First-principles data

Within DFT (r2SCAN), trigonal ZnVF6 (P312, trigonal) is found to have an electron spin polarization in an energy window around EF of 100 % and a maximum spin magnetic moment on a single atom of 0.875 μB.

Within r2SCAN+D3(BJ), K2CaSnO4 (P2/m) is found to have a low-frequency dielectric constant of 10.

Within DFT (PBEsol), hexagonal TiO (P-62m, hexagonal) (remark: without LO-TO splitting) is found to have a highest optical phonon frequency at Γ of 590 cm^-1.

trigonal TiMn2O6 (P-31m, trigonal) was studied in DFT (PBEsol) (remark: not the ground state), where its cell volume per atom equals 9 Å3/atom.